isolated Sb adatom at a close-packed step edge of Ta(110) / GGA-PBEsol / shortest distance to an Ta atom at the bottom of the step: 2.82 Å / atoms-in-molecules (Bader) charge at the step foot: -0.69 e / absolute value of the Hirshfeld magnetic moment at the step's foot: 0.00 Bohr magnetons